Simulation summary

We ran transition-state theory on HSE06-D3(BJ)//r2SCAN+rVV10 on the reaction O-WCl4* + N2H4 → O-WCl3(NHNH2)* + HCl (co-reactant's ligand exchange; following O-H* + WCl5 → O-WCl4* + HCl; the grafted W is bonded to one O and one OH of the surface) on α-cristobalite SiO2(101) with 4.9 Q3 silanols (single Si-OH) per nm² (1.63 nm² cell) (remark: r2SCAN+rVV10 missed its lab check on barriers; the products lie above the transition state; the saddle may be that of another motion) and found that its log10 of the rate constant of crossing the barrier in s⁻¹ (from the adsorbed state, 100 °C) is -4.0, its log10 of the rate constant of crossing the barrier in s⁻¹ (from the adsorbed state, 200 °C) is -0.4, its log10 of the rate constant of crossing the barrier in s⁻¹ (from the adsorbed state, 300 °C) is 1.9 and its log10 of the rate constant of crossing the barrier in s⁻¹ (from the adsorbed state, 400 °C) is 3.6.